r2SCAN meta-GGA predicts that K2 O6 Pd2 Zn1 (C2/m, #12) has a formation energy from the elements of -1.14 eV per atom.
r2SCAN+U gives F6 Fe1 Pd1 Rb1 (P312, #149) a hole eff. mass (ab plane) of 11 mₑ.
r2SCAN meta-GGA predicts that Ni1 Sc1 Zr1 (Cm, #8) has a shortest Zr–Ni bond length of 2.57 Å and a shortest Sc–Ni bond length of 2.60 Å.
r2SCAN meta-GGA gives pyrochlore Bi2Sn2O7 (Fd-3m) a mean Bader atomic volume of bismuth of 17.4 Å^3, a mean Bader atomic volume of tin of 10.1 Å^3 and a mean Bader atomic volume of oxygen of 13.6 Å^3.
r2SCAN meta-GGA predicts that Np1 S3 Sc1 (Cmcm, #63) has a net magnetization of 0.00 μ_B/atom.
r2SCAN+rVV10 predicts that NaVO2(IO3)2·H2O (P21) has a formation energy from the elements of -1.21 eV per atom.
r2SCAN meta-GGA gives TiMn (Pm-3m) a cell volume per atom of 13.9 Å3/atom.
r2SCAN meta-GGA predicts that Cr3 In1 Pt12 (P4/mmm, #123) has an abs(m<sub>spin</sub>) on Cr (SOC) of 3.12 μ_B.
r2SCAN meta-GGA gives Fe2 Ni6 Rh1 (C2/m, #12) a ρλ figure of merit along the worst transport axis of 12.7 ×10⁻¹⁶ Ω m² and a spin polarization of the current of 74 %.
r2SCAN meta-GGA predicts that Co1 Mn1 Ti2 (P4/mmm, #123) has a shortest Ti–Mn bond length of 2.54 Å and a shortest Ti–Co bond length of 2.59 Å.
r2SCAN+rVV10 gives 1T-Gd2CCl2 (P-3m1) a m<sub>e</sub>* (∥ ab) of 0.42 mₑ and an electron effective mass along the c axis of 2.0 mₑ.
r2SCAN meta-GGA predicts that Mn1 P2 V1 (Pmc2<sub>1</sub>, #26) has a V 3d electron count per atom (filled states) of 4.0, an occupied V 3d band centre relative to E<sub>F</sub> of -2.42 eV, a Mn 3d electron count per atom (filled states) of 5.8, an occupied Mn 3d band centre relative to E<sub>F</sub> of -3.13 eV, a P 3p electron count per atom (filled states) of 3.8 and an occupied P 3p band centre relative to E<sub>F</sub> of -4.25 eV.
r2SCAN meta-GGA gives the 119Sn Mössbauer spectrum of La5Ir4Sn10 (P4/mbm) a ⟨δ⟩ relative to CaSnO<sub>3</sub> or SnO<sub>2</sub> of 1.90 mm/s.
r2SCAN shifted to the HSE06 gap + SOC gives Ba2 Br1 H2 I1 O2 (P3m1, #156) a n<sub>o</sub>(589 nm) of 1.79 and a refractive index n in the crystallographic c direction at λ = 589 nm of 1.82.
r2SCAN+U+rVV10 predicts that Cl6 Cs1 Mn1 Mo1 (P312, #149) has an effective density of states for holes at T = 300 K of 5.8e+20 cm⁻³, an energy separation to the next valence band of the same spin of 0.00 eV and a ΔE to VB top of opposite spin of 1.24 eV.
r2SCAN+rVV10 predicts that Mg1 Pb2 S5 Sn1 (Cmc2<sub>1</sub>, #36) has a convex hull distance ΔE<sub>hull</sub> of 49 meV per atom, an atomization energy per atom of 3.80 eV per atom, a density of 5.56 g cm⁻³ and a SOC-corrected formation energy of -0.757 eV per atom.
r2SCAN+U gives Ca1 Ga1 Mn1 O5 Sr1 (C2, #5) a Curie temperature of 36 K, a magnetic transition temperature (MFA) of 88 K, a Weiss temperature of -88 K and a magnon bandwidth of 11 meV.
r2SCAN meta-GGA gives Ag2 Au1 Ca2 (C2/m, #12) an Ag 4d electron count per atom (filled states) of 9.9, an occupied Ag 4d band centre relative to E<sub>F</sub> of -5.00 eV, an Au 5d electron count per atom (filled states) of 9.8 and an occupied Au 5d band centre relative to E<sub>F</sub> of -4.78 eV.
HSE06 hybrid DFT gives Cs2 K2 O5 Te1 (P4<sub>2</sub>/mnm, #136) a calculated E<sub>gap</sub> of 3.95 eV.
r2SCAN meta-GGA predicts that Ba1 Ga3 Ni2 (Cmcm, #63) has an unscreened Drude plasma frequency ħω_p of 3.06 eV, a minimum Drude plasma frequency over polarization directions of 2.92 eV, a position of the lowest plasmon resonance of 12.60 eV, an α<sub>s</sub> (opaque sample) of 45 %, a visible light transmittance of a 10 nm film of 29 % and a spectral extent of optical hyperbolicity of 0.00 eV.
r2SCAN meta-GGA gives Al1 In1 Mg1 Y1 (Pmmm, #47) a cell volume per atom of 22.4 Å3/atom.
r2SCAN meta-GGA gives Ho2Ni3B6 (Cmmm) an elastic stiffness C11 of 368 GPa, an elastic stiffness C12 of 119 GPa, an elastic stiffness C13 of 113 GPa, an elastic stiffness C22 of 428 GPa, an elastic stiffness C23 of 92.9 GPa and an elastic stiffness C33 of 363 GPa.
r2SCAN meta-GGA predicts that Hf1 Zr3 (Imm2, #44) has an imaginary part of the dielectric constant due to interband transitions at 0.5 eV of 30, an imaginary part of the dielectric constant due to interband transitions at 0.75 eV of 56, an imaginary part of the dielectric constant due to interband transitions at 1 eV of 41, an imaginary part of the dielectric constant due to interband transitions at 1.25 eV of 34, an imaginary part of the dielectric constant due to interband transitions at 1.5 eV of 37 and an imaginary part of the dielectric constant due to interband transitions at 2 eV of 29.
r2SCAN meta-GGA gives Ba1 O4 Sm2 (Pnma, #62) an average Ba Bader charge of 1.51 e, an average Sm Bader charge of 2.13 e and an average O Bader charge of -1.45 e.